Calculated properties

According to transition-state theory on rev-vdW-DF2//r2SCAN+rVV10, the etch step (*Si)3Si• + HBr(g) → (*Si)3SiBr + H(g) (the dangling bond taking Br from HBr) on Si(111), with one F on each top Si atom (1.15 nm² cell) (remark: r2SCAN+rVV10 missed its lab check on barriers; semilocal DFT tends to lower or remove radicals' barriers) has a log10 of the rate per vacant site in s⁻¹ for barrier crossing from the gas phase, 1 Torr and 25 °C of -1.0, a log10 of the rate per vacant site in s⁻¹ for barrier crossing from the gas phase, 1 Torr and 250 °C of 1.2, a log10 of the rate per vacant site in s⁻¹ for barrier crossing from the gas phase, 1 Torr and 600 °C of 2.6, a lg(k/s⁻¹) at 25 °C, reactant already adsorbed of 4.0, a lg(k/s⁻¹) at 250 °C, reactant already adsorbed of 8.0 and a lg(k/s⁻¹) at 600 °C, reactant already adsorbed of 10.1.